{"formula": "tungsten(IV) sulfide (WS₂)", "case": "primary S recoil, 2H polytype, bonded to 3 W, 150-atom cell at 0 K, at r2SCAN+rVV10's lattice, kicked along [-0.11 -0.89 1 -0.55], 104° from pointing at a bonded neighbour, on a line that passes 1.1 Å from the S atom 4.7 Å ahead, one trajectory after a recoil of 15.7 eV", "xc": "r²SCAN molecular dynamics", "PKA displacement at t = 3.49 fs [Å]": 0.34, "PKA displacement at t = 5.87 fs [Å]": 0.56, "PKA displacement at t = 8.33 fs [Å]": 0.78, "PKA displacement at t = 12.22 fs [Å]": 1.12, "PKA displacement at t = 17.84 fs [Å]": 1.56, "PKA displacement at t = 27.2 fs [Å]": 2.23}
{"formula": "gallium(III) antimonide (GaSb)", "sg": "F4̄3m, No. 216", "case": "primary Sb recoil, bonded to 4 Ga, 144-atom cell at 0 K, kicked along [-0.08 -1 -0.75], 33° from pointing at a bonded neighbour, on a line that passes 0.7 Å from the Sb atom 4.3 Å ahead, one trajectory after a recoil of 17.2 eV", "xc": "r²SCAN molecular dynamics", "PKA displacement at t = 862.58 fs [Å]": 2.21}
{"formula": "tungsten(IV) selenide (WSe₂)", "case": "primary W recoil, 2H polytype, bonded to 6 Se, 150-atom cell at 0 K, at r2SCAN+rVV10's lattice, kicked along [-0.32 1 -0.68 -0.47], 16° from pointing at a bonded neighbour, on a line that passes 0.7 Å from the Se atom 2.4 Å ahead, one trajectory after a recoil of 29.7 eV", "xc": "r²SCAN molecular dynamics", "PKA displacement at t = 94.43 fs [Å]": 2.76, "PKA displacement at t = 142.3 fs [Å]": 3.55, "PKA displacement at t = 209.8 fs [Å]": 4.03, "PKA displacement at t = 318.81 fs [Å]": 4.00, "PKA displacement at t = 469.8 fs [Å]": 3.96, "PKA displacement at t = 709.74 fs [Å]": 3.06}
{"formula": "GaN", "sg": "P63mc", "case": "recoiling N atom, wurtzite structure, bonded to 4 Ga, 192-atom cell at 0 K, kicked along [-0.79 -0.21 1 -0.34], 40° from pointing at a bonded neighbour, on a line that passes 1.2 Å from the Ga atom 1.5 Å ahead, one trajectory after a recoil of 42.8 eV", "xc": "r²SCAN molecular dynamics", "PKA displacement at t = 2.32 fs [Å]": 0.56, "PKA displacement at t = 3.73 fs [Å]": 0.88, "PKA displacement at t = 5.2 fs [Å]": 1.18, "PKA displacement at t = 7.88 fs [Å]": 1.71, "PKA displacement at t = 11.75 fs [Å]": 2.45, "PKA displacement at t = 17.07 fs [Å]": 2.96}
{"formula": "diantimony tritelluride (Sb₂Te₃)", "case": "primary Sb recoil, tetradymite structure, bonded to 6 Te, 140-atom cell at 0 K, at r2SCAN+rVV10's lattice, kicked along [-0.84 1 -0.16 -0.28], 14° from pointing at a bonded neighbour, on a line that passes 0.8 Å from the Te atom 3.1 Å ahead, one trajectory after a recoil of 10.9 eV", "xc": "r²SCAN molecular dynamics", "PKA displacement at t = 80.01 fs [Å]": 1.57, "PKA displacement at t = 119.51 fs [Å]": 1.60, "PKA displacement at t = 174.31 fs [Å]": 1.44, "PKA displacement at t = 255.75 fs [Å]": 0.82, "PKA displacement at t = 383.25 fs [Å]": 0.20, "PKA displacement at t = 578.25 fs [Å]": 0.69}
{"formula": "aluminium arsenide (AlAs)", "sg": "F4̄3m, No. 216", "case": "primary Al recoil, bonded to 4 As, 144-atom cell at 0 K, kicked about 3° off [-1-1-1], 68° from pointing at a bonded neighbour, on a line that passes 2.1 Å from the As atom 4.2 Å ahead, one trajectory after a recoil of 9.09 eV", "xc": "r²SCAN molecular dynamics", "PKA displacement at t = 4.11 fs [Å]": 0.33, "PKA displacement at t = 5.53 fs [Å]": 0.44, "PKA displacement at t = 8.45 fs [Å]": 0.66, "PKA displacement at t = 11.46 fs [Å]": 0.89, "PKA displacement at t = 16.17 fs [Å]": 1.22, "PKA displacement at t = 24.56 fs [Å]": 1.78}
{"formula": "BN", "sg": "F-43m", "case": "recoiling B atom, bonded to 4 N, 184-atom cell at 0 K, kicked about 3° off [-1-1-1], 68° from pointing at a bonded neighbour, on a line that passes 0.2 Å from the N atom 4.7 Å ahead, one trajectory after a recoil of 61.6 eV", "xc": "r²SCAN molecular dynamics", "PKA displacement at t = 258.78 fs [Å]": 0.15}
{"formula": "aluminium trifluoride (AlF₃)", "case": "primary Al recoil, α-AlF3 structure, bonded to 6 F, 176-atom cell at 0 K, kicked along [1 -0.14 -0.86 -0.18], 22° from pointing at a bonded neighbour, on a line that passes 0.5 Å from the F atom 4.1 Å ahead, one trajectory after a recoil of 56.3 eV", "xc": "r²SCAN molecular dynamics", "PKA displacement at t = 35.99 fs [Å]": 3.85, "PKA displacement at t = 54.38 fs [Å]": 4.23, "PKA displacement at t = 81.07 fs [Å]": 3.98, "PKA displacement at t = 122.58 fs [Å]": 4.07, "PKA displacement at t = 181.69 fs [Å]": 3.02, "PKA displacement at t = 271.8 fs [Å]": 2.53}